We ran transition-state theory on r²SCAN+rVV10 on the reaction Ru(EtCp)2 → Ru(EtCp)* + EtCp* (Ru(EtCp)2 = bis(ethylcyclopentadienyl)ruthenium) on bare amorphous HfO2 (1.19 nm² cell, gas at 10 Pa) (remark: this method missed its lab check on sticking probabilities; a lower path may exist; crowded by its periodic images; one patch of a glass that a learned potential made; the product can fall back, so it assumes a further step that takes 1 s) and found that its log10 of the net turnover frequency in s⁻¹ at 150 °C, neglecting competing reactions is -15.4, its log10 of the net turnover frequency in s⁻¹ at 250 °C, neglecting competing reactions is -10.2, its log10 of the net turnover frequency in s⁻¹ at 350 °C, neglecting competing reactions is -8.3 and its log10 of the net turnover frequency in s⁻¹ at 450 °C, neglecting competing reactions is -8.0. When the reaction O-H* + Cu(dmap)2 → O-Cu(dmap)* + Hdmap (Cu(dmap)2 = bis(1-dimethylamino-2-propoxo)copper) at a full inhibitor layer of (dimethylamino)trimethylsilane (bound by SiMe3(NMe2) + H* → SiC3H9* + C2H7N; 0.7 per nm²) on methylated amorphous SiO2 with 2.8 × 10¹⁴ Si-CH3/cm² and 1.4 × 10¹⁴ OH/cm² (SiOCH model) (1.45 nm² cell, gas at 10 Pa) is calculated with transition-state theory on ωB97M-V//r²SCAN+rVV10 (remark: not checked against measurements; one patch of a glass that a learned potential made; the slab may have a lower form; with estimated vibrations), the Arrhenius activation energy E_a with the adsorbed state as initial state, T = 250 °C is 0.53 eV, the log10[k(250 °C)/s⁻¹] for the adsorbed precursor state reacting is 7.2, the log10 of the reverse rate constant in s⁻¹ at 250 °C is 9.8, the Arrhenius activation energy for product desorption into the gas phase at 250 °C is 1.19 eV, the log10 k in s⁻¹ for the product desorption step at 250 °C is 7.8 and the log10 of the fraction of impinging molecules that react at 250 °C is -5.2.